First-principles data

| Formula | System | Method | Remark | Result |
|---|---|---|---|---|
| gallium zinc oxide (amorphous, 1 Ga per 1 Zn) | O atom (bonded to 2 Ga and 1 Zn; 2.75 Å from the defect) at an O vacancy holding two H (charge 0; as two H on metals; the missing O was bonded to 2 Ga and 1 Zn; nearest metals Ga at 1.8 Å, Ga at 2.1 Å, Zn at 2.1 Å, Ga at 3.5 Å and Zn at 3.7 Å) | LAK on r²SCAN geometries | such values missed their lab check; a learned potential made the glass | nuclear quadrupole coupling constant C_Q of ¹⁷O 4.16 MHz |
| amorphous In-Ga oxide (In:Ga = 1:5) | O atom (bonded to 4 Ga at 1.86 to 2.14 Å), defect-free, quenched sample 8 | LAK on r²SCAN geometries | such values missed their lab check; a learned potential made the glass | nuclear quadrupole coupling constant C_Q of ¹⁷O 2.47 MHz |
| amorphous InGaZnO₄ | O atom (bonded to 1 In, 1 Ga and 1 Zn; to 2 In, 1 Ga and 1 Zn without the defect; 2.81 Å from the defect) at an O vacancy (charge +2; the missing O was bonded to 3 In; nearest metals In at 2.1 Å, In at 2.2 Å, In at 2.4 Å, Ga at 3.2 Å and In at 3.3 Å) | HSE06 on r²SCAN geometries | such values missed their lab check; a learned potential made the glass; the sign means little, as η is near 1 | nuclear quadrupole coupling constant C_Q of ¹⁷O -3.85 MHz |
| indium zinc oxide (amorphous, 1 In per 3 Zn) | O atom (bonded to 1 In and 3 Zn; 3.37 Å from the defect) at an O vacancy (charge +2; the missing O was bonded to 1 In and 2 Zn; nearest metals Zn at 2.2 Å, In at 2.2 Å, Zn at 2.2 Å, Zn at 2.5 Å and Zn at 2.8 Å) | HSE06 on r²SCAN geometries | such values missed their lab check; a learned potential made the glass | nuclear quadrupole coupling constant C_Q of ¹⁷O -1.81 MHz |
| amorphous Ga₂O₃ | O atom (bonded to 3 Ga at 1.86 to 1.96 Å), pristine, quenched model 6 | LAK on r²SCAN geometries | such values missed their lab check; a learned potential made the glass | nuclear quadrupole coupling constant C_Q of ¹⁷O 5.62 MHz |
| amorphous In-Ga-Zn-O (In:Ga:Zn = 1:1:4) | O atom (bonded to 4 Zn; 2.65 Å from the defect) at interstitial H (charge -1; as H on metal; nearest metals Zn at 1.9 Å, In at 1.9 Å, Zn at 2.2 Å, Zn at 2.5 Å and Zn at 3.2 Å) | DFT (r2SCAN) | such values missed their lab check; a learned potential made the glass; usually not the lowest form at this charge; includes a lasting rearrangement of the glass | nuclear quadrupole coupling constant C_Q of ¹⁷O 1.54 MHz; asymmetry η_Q of the quadrupole coupling tensor 0.45 |
| amorphous In-Ga-Zn oxide (In:Ga:Zn = 2:1:1) | O atom (bonded to 2 In, 1 Ga and 1 Zn; 3.92 Å from the defect) at interstitial H (charge -1; as a hydroxyl; nearest metals Ga at 2.4 Å, In at 2.5 Å, Ga at 2.7 Å, Zn at 2.7 Å and In at 2.7 Å) | DFT (r2SCAN) | such values missed their lab check; a learned potential made the glass; metals trap two of the electrons, and in HSE06 such forms are almost never as stable as charge +1; includes a lasting rearrangement of the glass | nuclear quadrupole coupling constant C_Q of ¹⁷O -1.99 MHz; asymmetry η_Q of the quadrupole coupling tensor 0.29 |
| amorphous In-Ga-Zn-O (In:Ga:Zn = 5:1:3) | O atom (bonded to 1 In and 3 Zn; to 2 In and 2 Zn without the defect; 2.72 Å from the defect) at interstitial H (charge -1; as H on metal; nearest metals In at 1.8 Å, In at 1.9 Å, Zn at 2.8 Å, Ga at 2.9 Å and Zn at 3.2 Å) | HSE06 on r²SCAN geometries | such values missed their lab check; a learned potential made the glass; usually not the lowest form at this charge | nuclear quadrupole coupling constant C_Q of ¹⁷O 2.34 MHz |
| amorphous In-Ga-Zn-O (In:Ga:Zn = 2:1:3) | O atom (bonded to 3 In and 1 Zn; 3.11 Å from the defect) at an O vacancy (charge +2; the missing O was bonded to 2 In and 1 Zn; nearest metals Zn at 2.1 Å, In at 2.4 Å, In at 2.8 Å, Zn at 3.1 Å and Zn at 3.1 Å) | LAK on r²SCAN geometries | such values missed their lab check; a learned potential made the glass; includes a lasting rearrangement of the glass | nuclear quadrupole coupling constant C_Q of ¹⁷O 1.95 MHz |
| amorphous In-Ga-Zn-O (In:Ga:Zn = 3:1:1) | O atom (bonded to 2 In and 1 Zn; 3.57 Å from the defect) at an O vacancy holding one H (charge +1; as H on metal; the missing O was bonded to 1 In and 2 Ga; nearest metals Ga at 1.9 Å, Ga at 2.2 Å, In at 2.8 Å, In at 3.4 Å and In at 3.5 Å) | HSE06 on r²SCAN geometries | such values missed their lab check; a learned potential made the glass | nuclear quadrupole coupling constant C_Q of ¹⁷O 5.66 MHz |
| amorphous In-Ga-Zn oxide (In:Ga:Zn = 1:4:1) | O atom (bonded to 1 In and 2 Ga at 1.83 to 2.18 Å), defect-free, quenched sample 6 | r²SCAN with semicore states | such values missed their lab check; a learned potential made the glass | nuclear quadrupole coupling constant C_Q of ¹⁷O -4.84 MHz |
| amorphous In-Ga-Zn-O (In:Ga:Zn = 2:1:2) | O atom (bonded to 4 Zn; 3.72 Å from the defect) at an O vacancy (charge +2; the missing O was bonded to 1 In and 3 Zn; nearest metals Zn at 1.9 Å, Zn at 2.4 Å, Zn at 2.4 Å, In at 2.6 Å and Zn at 3.1 Å) | DFT (r2SCAN) | such values missed their lab check; a learned potential made the glass | nuclear quadrupole coupling constant C_Q of ¹⁷O -1.84 MHz; asymmetry η_Q of the quadrupole coupling tensor 0.49 |
| indium zinc oxide (amorphous, 1 In per 5 Zn) | O atom (bonded to 1 In and 3 Zn at 1.95 to 2.16 Å), pristine, quenched model 3 | LAK on r²SCAN geometries | such values missed their lab check; a learned potential made the glass | nuclear quadrupole coupling constant C_Q of ¹⁷O 1.23 MHz |
| amorphous In-Zn oxide (In:Zn = 5:1) | O atom (bonded to 3 In; 3.06 Å from the defect) at an O vacancy holding one H (charge +1; as H on metal; the missing O was bonded to 3 In and 1 Zn; nearest metals In at 2.1 Å, In at 2.2 Å, In at 2.6 Å, Zn at 3.3 Å and In at 3.4 Å) | LAK on r²SCAN geometries | such values missed their lab check; a learned potential made the glass | nuclear quadrupole coupling constant C_Q of ¹⁷O 4.91 MHz |
| amorphous In-Ga-Zn-O (In:Ga:Zn = 1:2:1) | O atom (bonded to 1 In, 1 Ga and 2 Zn at 1.88 to 2.32 Å) (the lower in coupling of 2 such), pristine, quenched model 5 | r²SCAN with semicore states | such values missed their lab check; a learned potential made the glass | nuclear quadrupole coupling constant C_Q of ¹⁷O -2.75 MHz |
| gallium zinc oxide (amorphous, 2 Ga per 1 Zn) | O atom (bonded to 2 Ga and 1 Zn; 2.90 Å from the defect) at an O vacancy holding two H (charge +2; as one H on metal and a hydroxyl; the missing O was bonded to 2 Ga and 1 Zn; nearest metals Ga at 1.7 Å, Zn at 2.0 Å, Ga at 2.5 Å, Zn at 2.9 Å and Ga at 3.1 Å) | LAK on r²SCAN geometries | such values missed their lab check; a learned potential made the glass; includes a lasting rearrangement of the glass | nuclear quadrupole coupling constant C_Q of ¹⁷O 5.46 MHz |
| amorphous In-Ga oxide (In:Ga = 1:2) | O atom (bonded to 1 In and 2 Ga at 1.86 to 2.08 Å), defect-free, quenched sample 4 | LAK on r²SCAN geometries | such values missed their lab check; a learned potential made the glass | nuclear quadrupole coupling constant C_Q of ¹⁷O 3.95 MHz |
| gallium zinc oxide (amorphous, 5 Ga per 1 Zn) | O atom (bonded to 3 Ga; 3.41 Å from the defect) at interstitial H (charge -1; as H on metal; nearest metals Ga at 1.5 Å, Zn at 2.1 Å, Ga at 2.5 Å, Ga at 2.8 Å and Ga at 2.9 Å) | HSE06 on r²SCAN geometries | such values missed their lab check; a learned potential made the glass; usually not the lowest form at this charge | nuclear quadrupole coupling constant C_Q of ¹⁷O 3.68 MHz |
| amorphous In-Ga-Zn oxide (In:Ga:Zn = 2:3:1) | O atom (bonded to 3 Ga; 2.92 Å from the defect) at interstitial H (charge +1; as a hydroxyl; nearest metals Ga at 2.4 Å, Ga at 2.6 Å, In at 2.7 Å, Ga at 2.8 Å and Ga at 3.0 Å) | DFT (r2SCAN) | such values missed their lab check; a learned potential made the glass; the sign means little, as η is near 1 | nuclear quadrupole coupling constant C_Q of ¹⁷O 3.48 MHz; asymmetry η_Q of the quadrupole coupling tensor 0.95 |
| amorphous In-Ga-Zn oxide (In:Ga:Zn = 3:2:1) | O atom (bonded to 3 In at 2.09 to 2.14 Å), defect-free, quenched sample 4 | LAK on r²SCAN geometries | such values missed their lab check; a learned potential made the glass | nuclear quadrupole coupling constant C_Q of ¹⁷O 4.45 MHz |
| amorphous In-Ga-Zn-O (In:Ga:Zn = 5:1:6) | O atom (bonded to 1 In and 3 Zn; to 2 In and 2 Zn without the defect; 2.36 Å from the defect) at an O vacancy holding one H (charge -1; as H on metal; the missing O was bonded to 4 Zn; nearest metals Zn at 1.8 Å, Zn at 1.9 Å, Zn at 2.1 Å, Zn at 2.1 Å and Ga at 3.5 Å) | LAK on r²SCAN geometries | such values missed their lab check; a learned potential made the glass; it may ionize in a larger cell; metals trap two of the electrons, and in HSE06 such forms are almost never as stable as charge +1 | nuclear quadrupole coupling constant C_Q of ¹⁷O 0.98 MHz |
| indium gallium oxide (amorphous, 2 In per 1 Ga) | O atom (bonded to 3 In at 2.07 to 2.20 Å), pristine, quenched model 4 | r²SCAN with semicore states | such values missed their lab check; a learned potential made the glass | nuclear quadrupole coupling constant C_Q of ¹⁷O 2.63 MHz |
| amorphous In-Ga-Zn-O (In:Ga:Zn = 10:1:1) | O atom (bonded to 2 In, 1 Ga and 1 Zn at 1.91 to 2.16 Å), pristine, quenched model 5 | LAK on r²SCAN geometries | such values missed their lab check; a learned potential made the glass | nuclear quadrupole coupling constant C_Q of ¹⁷O 3.42 MHz |
| amorphous In-Ga-Zn-O (In:Ga:Zn = 1:3:6) | O atom (neighbours Zn at 1.95 Å (which has 4 O), Zn at 1.96 Å (4 O), Zn at 2.01 Å (4 O), Zn at 2.11 Å (4 O); 2.0 Å from the defect) at an O vacancy (charge +2; the missing O was bonded to 1 Ga and 3 Zn; nearest metals Zn at 2.0 Å, Zn at 2.1 Å, Zn at 2.1 Å, Ga at 2.5 Å and Zn at 3.2 Å) | HSE06 on r²SCAN geometries | such values missed their lab check; a learned potential made the glass | nuclear quadrupole coupling constant C_Q of ¹⁷O 1.80 MHz; asymmetry η_Q of the quadrupole coupling tensor 0.41 |
| amorphous In-Ga-Zn-O (In:Ga:Zn = 1:1:2) | O atom (bonded to 2 Ga and 1 Zn; 2.86 Å from the defect) at interstitial H (charge -1; as H on metal; nearest metals Ga at 1.7 Å, Zn at 1.8 Å, Zn at 2.3 Å, Ga at 2.4 Å and Ga at 3.5 Å) | HSE06 on r²SCAN geometries | such values missed their lab check; a learned potential made the glass; usually not the lowest form at this charge | nuclear quadrupole coupling constant C_Q of ¹⁷O 5.57 MHz |
| amorphous In-Ga-Zn-O (In:Ga:Zn = 3:1:2) | O atom (bonded to 1 Ga and 3 Zn; 3.26 Å from the defect) at interstitial H (charge -1; as a hydroxyl; nearest metals Ga at 2.6 Å, In at 2.7 Å, In at 2.7 Å, Zn at 2.8 Å and Zn at 2.8 Å) | DFT (r2SCAN) | such values missed their lab check; a learned potential made the glass; metals trap two of the electrons, and in HSE06 such forms are almost never as stable as charge +1; includes a lasting rearrangement of the glass | nuclear quadrupole coupling constant C_Q of ¹⁷O -3.33 MHz; asymmetry η_Q of the quadrupole coupling tensor 0.64 |
| indium zinc oxide (amorphous, 2 In per 1 Zn) | O atom (bonded to 2 In and 1 Zn; 3.25 Å from the defect) at an O vacancy holding one H (charge +1; as H on metal; the missing O was bonded to 1 In and 2 Zn; nearest metals Zn at 1.9 Å, In at 1.9 Å, Zn at 2.4 Å, In at 3.4 Å and In at 3.5 Å) | DFT (r2SCAN) | such values missed their lab check; a learned potential made the glass | nuclear quadrupole coupling constant C_Q of ¹⁷O 4.40 MHz; asymmetry η_Q of the quadrupole coupling tensor 0.53 |
| amorphous In-Ga-Zn-O (In:Ga:Zn = 1:3:2) | O atom (bonded to 1 In and 2 Ga; to 1 In, 2 Ga and 1 Zn without the defect; 3.23 Å from the defect) at interstitial H (charge -1; as H on metal; nearest metals In at 1.8 Å, In at 2.3 Å, Ga at 2.4 Å, Ga at 2.7 Å and Ga at 3.1 Å) | LAK on r²SCAN geometries | such values missed their lab check; a learned potential made the glass; usually not the lowest form at this charge; includes a lasting rearrangement of the glass | nuclear quadrupole coupling constant C_Q of ¹⁷O 3.95 MHz |
| gallium zinc oxide (amorphous, 1 Ga per 2 Zn) | O atom (bonded to 1 Ga and 3 Zn; 3.35 Å from the defect) at interstitial H (charge -1; as a hydroxyl; nearest metals Zn at 2.3 Å, Zn at 2.4 Å, Zn at 2.6 Å, Zn at 2.7 Å and Ga at 3.0 Å) | LAK on r²SCAN geometries | such values missed their lab check; a learned potential made the glass; metals trap two of the electrons, and in HSE06 such forms are almost never as stable as charge +1; includes a lasting rearrangement of the glass; the sign means little, as η is near 1 | nuclear quadrupole coupling constant C_Q of ¹⁷O 2.84 MHz |
| indium zinc oxide (amorphous, 1 In per 1 Zn) | O atom (bonded to 1 In and 2 Zn; 3.67 Å from the defect) at an O vacancy with one H 2.2 Å away (charge -1; as H on metal; the missing O was bonded to 2 In and 1 Zn; the metals nearest to the vacant site are Zn at 1.7 Å, In at 1.7 Å, In at 1.9 Å, Zn at 3.1 Å and Zn at 3.5 Å) | LAK on r²SCAN geometries | such values missed their lab check; a learned potential made the glass; it may ionize in a larger cell; metals trap two of the electrons, and in HSE06 such forms are almost never as stable as charge +1 | nuclear quadrupole coupling constant C_Q of ¹⁷O 3.46 MHz |